## two-atom system of uncharged Cd and Au in free space, lowest-energy state found, zero impact parameter, as a function of c.m. collision energy
scalar-relativistic Hartree-Fock results
remark: not checked against measurements
distance of closest approach (at 1 eV): 2.214 Å
distance of closest approach (at 3 eV): 2.049 Å
distance of closest approach (at 10 eV): 1.809 Å
distance of closest approach (at 30 eV): 1.563 Å
distance of closest approach (at 100 eV): 1.273 Å
distance of closest approach (at 300 eV): 1.009 Å

## magnesium substituting for titanium at the 180-degree domain wall on (100) in tetragonal PbTiO3, biaxially clamped to SrTiO3 along a and b, defect charge state -2, located at (0.5, 0.5, 0.5) of the paraelectric parent cell, periodic wall area 65 Å² per defect, wall moved without bending
HSE06 on r2SCAN+rVV10 geometries results
remark: not checked against measurements; may not be converged with the cell's length
barrier for the same area of wall without the defect: 0.402 eV

## ordered Hf0.5Zr0.5O2 (space group Pc), Zr vacancy, overall spin moment 1 μB when the defect charge is -3, 0 μB when it is -4, metastable arrangement when it is -4
DD-r2SCAN + one-dimensional multiphonon theory with HSE06 coupling results
remark: one charge is never the lowest (negative U); the host also self-traps holes; from an extrapolated curve; near or past the s-wave limit, so it only shows fast capture; depends on where the coupling is taken; such values missed their lab check badly, and real capture can be far faster
direct multiphonon capture cross-section at 300 K (hole capture at charge -4): 7.1e-15 cm²

## interstitial H in a non-crystalline In-Ga-Zn mixed oxide (In:Ga:Zn = 1:1:2 by moles of metal), N = 162 atoms, sample 7
HSE06 (relaxed in HSE06) + transition-state theory with r2SCAN prefactors results
remark: a learned potential made the glass; the activation energy is too high, to judge by measurements; corrected for the glass's own relaxation
log10 of the defect's diffusivity in cm²/s (charge +1, at 100 °C): -18.4
log10 of the defect's diffusivity in cm²/s (charge +1, at 200 °C): -14.7
log10 of the defect's diffusivity in cm²/s (charge +1, at 300 °C): -12.3
log10 of the defect's diffusivity in cm²/s (charge +1, at 400 °C): -10.6

## wurtzite Ga0.75Sc0.25N doped with 12.5% B on the cation sites, 0 GPa, Ga30Sc12B6N48 quasirandom supercell, single configuration, one polar domain
PBEsol results
remark: not checked against measurements
elastic constant C11: 263 GPa
elastic constant C12: 130 GPa
elastic constant C13: 116 GPa
elastic constant C33: 236 GPa
elastic constant C44: 80 GPa

## bare W(110), one impact of a neutral 25 eV F atom, incident along the normal, on a line that passes 0.87 Å from W at the top and 0.84 Å from W 2.1 Å below the top, slab at 0 K, depths below the host's highest atom, negative above it
r2SCAN molecular dynamics results
remark: one trajectory, not a mean
depth of the projectile (at 0.5 fs): -3.01 Å
depth of the projectile (at 4.3 fs): -2.38 Å
depth of the projectile (at 8 fs): -1.75 Å
depth of the projectile (at 11.8 fs): -1.12 Å
depth of the projectile (at 13.8 fs): -0.88 Å
depth of the projectile (at 17 fs): -0.72 Å

## AlFI adsorbed on Al-terminated γ-TiAl(110)
rev-vdW-DF2 results
remark: this method missed its lab check
formation energy (against Al(s), HF(g), HI(g) and H2(g)): -3.78 eV

## amorphous SiO2 with 4.1 OH per nm², etch step (*O)3Si(OH) + H2O(g) → (*O)2Si(OH)2 + *OH (H2O breaking the Si-O back bond), at a site where one Si atom starts bonded to O at 1.60, O at 1.63, O at 1.64, O at 1.64 Å, 1.45 nm² cell
r2SCAN+rVV10 results
remark: this method missed its lab check on barriers; a higher saddle may lie on the way; one patch of a glass that a learned potential made; one site of one small amorphous model; the surface is metastable, as it has a lower form
activation barrier (from the adsorbed state): 1.59 eV
transition-state energy (relative to the separated reactants): 0.93 eV
reverse barrier: 1.86 eV

## amorphous gallium-zinc oxide (2:1 Ga:Zn), Ga atom (bonded to 4 O; 3.84 Å from the defect) at interstitial H (charge -1; as H on metal; nearest metals Ga at 1.7 Å, Ga at 1.8 Å, Ga at 3.2 Å, Ga at 3.3 Å and Ga at 3.6 Å)
HSE06 on r2SCAN geometries results
remark: such values missed their lab check; a learned potential made the glass; usually not the lowest form at this charge; includes a lasting rearrangement of the glass
quadrupole coupling C_Q of ⁷¹Ga: -28.1 MHz

## SiF3CH3* on Si-terminated NiSi2(111)
r2SCAN+rVV10//rev-vdW-DF2 results
remark: the same calculation in rev-vdW-DF2 missed its lab check
adsorption energy (negative if bound): -0.30 eV
formation energy (against CH4(g), SiH4(g), HF(g) and H2(g)): -4.42 eV

## Si(111) with one H on each top Si atom, etch step (*Si)GeH2F → *SiH + GeHF(g) (GeHF leaving), surface unit cell of 1.15 nm²
HSE06-D3(BJ)//r2SCAN+rVV10 results
remark: r2SCAN+rVV10 missed its lab check on barriers; a higher saddle may lie on the way; other bonds change too; the products lie above the transition state; the saddle covers only a later part of the step
activation barrier: 1.20 eV
overall barrier (largest rise from any state to a later one, desorption included): 1.71 eV

## gas-phase reaction Ag(dmae) → Ag + dmae, dmae: 2-dimethylaminoethoxo
a collision-limit estimate on ωB97M-V//PBE0-D3(BJ) results
remark: not checked against measurements
log10 of an upper bound on the high-pressure rate constant in s⁻¹ (200 °C): -7.8
log10 of an upper bound on the high-pressure rate constant in s⁻¹ (300 °C): -3.5
log10 of an upper bound on the high-pressure rate constant in s⁻¹ (400 °C): -0.4

## Rh (space group Fm-3m), W on Rh's site at the 1/2⟨110⟩ edge dislocation, Burgers vector b = 1/2⟨110⟩, ξ = ⟨112⟩, glide on (111), linear defect density of 1 per 9.3 Å
PBEsol results
distance from W to its nearest atom (at the core): 2.61 Å
Löwdin charge of W (at the core): 0.30 e
distance of its best site from the core's centre: 4.3 Å
excess Voronoi volume of its best site in the clean core: 4.8 %

## 1T-HfSe2 monolayer, free-standing, with adjacent upper-face and lower-face Se vacancies at minimum separation and one Au atom
HSE06+rVV10 on r2SCAN+rVV10 geometries results
remark: the same calculation in r2SCAN+rVV10 missed its lab check; the empty opening is metastable
binding energy (at its deepest site, against the free atom, positive if bound): 4.48 eV
energy relative to the free atom (at the transition state for passing through): -3.64 eV
energy relative to an adatom on the pristine sheet (at its deepest site): -3.24 eV
energy relative to an adatom on the pristine sheet (at the transition state for passing through): -2.40 eV

## gaseous IrCp(NMe3)⁻, rearranged, anion of: (cyclopentadienyl)(trimethylamine)iridium
ωB97M-V//ωB97X-D3(BJ) results
ground-state spin multiplicity: 2

## dissociation of adsorbed SiFI3 into adsorbed SiFI2 and I on the Co/Si-terminated CoSi(100) surface
harmonic transition-state theory on optB88-vdW//rev-vdW-DF2 results
remark: the same calculation in rev-vdW-DF2 missed its lab check on barriers; the barrier may be too low, as DFT didn't follow the whole path
log10 of the forward rate constant in s⁻¹ (200 °C): 11.1
log10 of the forward rate constant in s⁻¹ (300 °C): 11.3
log10 of the forward rate constant in s⁻¹ (400 °C): 11.5
log10 of the backward rate constant in s⁻¹ (300 °C, per site at unit coverages): 6.7
log10 of the reaction probability per collision from the gas (300 °C): 0.0